{"compound": "TlMgCl3", "space_group": "P63/mmc", "method": "r2SCAN+rVV10", "lowest optical vibration at Γ [cm⁻¹]": -37, "highest vibration at Γ, with the longitudinal shift [cm⁻¹]": 369}
{"compound": "SrAlGe", "space_group": "P-6m2", "method": "r2SCAN meta-GGA", "formation energy [eV/atom]": -0.56}
{"compound": "Y2MgCBr4", "space_group": "No. 166", "method": "HSE06 hybrid DFT", "computed band gap [eV]": 1.62}
{"compound": "ZnAlSbBr2", "space_group": "No. 20", "method": "HSE06+D3", "magnetic moment [μB/atom]": 0.00}
{"compound": "Pb2CdO2Cl2", "space_group": "C2/m", "method": "r2SCAN+rVV10", "static dielectric constant": 15.1}
{"compound": "YPtAl", "space_group": "No. 62", "method": "r2SCAN meta-GGA", "volume [Å³/atom]": 19.6}
{"compound": "Rb3Nb2V3O14", "space_group": "No. 157", "method": "at 0 K, r2SCAN", "largest clamped Pockels coefficient r [pm/V]": 12.70, "clamped n³r in the best direction [pm/V]": 84.4, "largest clamped n³r over the permittivity along the field [pm/V]": 6.53}
{"compound": "CaCu4Al", "space_group": "No. 65", "method": "BEEF-vdW", "volume [Å³/atom]": 16.3}
{"compound": "ScRhH2", "space_group": "No. 123", "method": "r2SCAN meta-GGA", "magnetic moment [μB/atom]": 0.00}
{"compound": "RbCuTiTe3", "space_group": "No. 52", "method": "r2SCANh", "computed least direct gap [eV]": 1.58, "density [g/cm³]": 4.69}
{"compound": "SnC2SbH7", "space_group": "No. 160", "method": "HSE06 with spin-orbit coupling", "overall share of the conduction edge's spins on one axis in HSE06 [%]": 50, "excess of the least direct gap over the band gap with spin-orbit coupling in HSE06 [eV]": 0.00, "valley splitting of the valence edge in HSE06 [meV]": 0.000}
{"compound": "TlInTeS", "space_group": "No. 160", "method": "r2SCAN meta-GGA", "computed band gap [eV]": 0.11}
{"compound": "wolframite-type indium orthoniobate", "method": "r2SCAN meta-GGA", "computed least direct gap [eV]": 3.89}
{"compound": "LiMg2AlO4", "space_group": "No. 65", "method": "r2SCAN meta-GGA", "volume [Å³/atom]": 8.7}
{"compound": "K2ZrP2", "space_group": "No. 72", "method": "DD-r2SCANH with spin-orbit coupling", "excess of the least direct gap over the band gap by DD-r2SCANH [eV]": 0.02}
{"compound": "Ti4CuH5", "space_group": "No. 119", "method": "r2SCAN meta-GGA", "magnetic moment [μB/atom]": 0.00}
{"compound": "PbP", "space_group": "R3m", "method": "r2SCAN with spin-orbit coupling", "band gap by r2SCAN with spin-orbit coupling [eV]": 0.00, "topological band gap by r2SCAN [eV]": 0.00}
{"compound": "Y2FeN3", "space_group": "No. 71", "method": "r2SCAN meta-GGA", "formation energy [eV/atom]": -1.39}
{"compound": "CsAgTe", "space_group": "No. 187", "method": "r2SCAN+rVV10", "density [g/cm³]": 5.57, "cohesive energy [eV/atom]": 2.92}
{"compound": "HfCo3", "space_group": "Pm-3m", "method": "r2SCAN meta-GGA", "density [g/cm³]": 11.61, "energy above competing phases [meV/atom]": 156, "cohesive energy [eV/atom]": 5.22, "states at Fermi level [per eV per atom]": 1.04}
{"compound": "ε-NiIn", "space_group": "P6/mmm", "method": "linear response in PBEsol", "electron-phonon coupling λ": 0.18}
{"compound": "pyrite FeS2", "space_group": "Pa-3", "method": "r2SCAN meta-GGA", "density [g/cm³]": 5.05, "energy above competing phases [meV/atom]": 11, "cohesive energy [eV/atom]": 4.03, "measured": "density = 5.02 g/cm³ (cubic, 298 K), cohesive energy = 3.92 eV per atom (pyrite)"}
{"compound": "Co3Sn3H", "space_group": "No. 187", "method": "r2SCAN meta-GGA", "volume [Å³/atom]": 14.9}
{"compound": "YAlSn", "space_group": "No. 63", "method": "r2SCAN meta-GGA", "formation energy [eV/atom]": -0.56}